Simulation summary

[r2SCAN+rVV10] clean RuAl(110), surface Ru atom (bonded to 6 Al and 4 Ru, and to Cl of the adsorbate; 0.2 Å above the adsorbate-free surface's top heavy atom; one of 4 alike) beside intact adsorbed HfCl4, coverage 1.00 per nm² (remark: at best metastable, as a reacted form is lower): shortest bond length Ru-Al = 2.54 Å, longest bond length Ru-Al = 2.69 Å, shortest bond length Ru-Ru = 2.99 Å, longest bond length Ru-Ru = 3.11 Å, bond length Ru-Cl (to the adsorbate) = 2.50 Å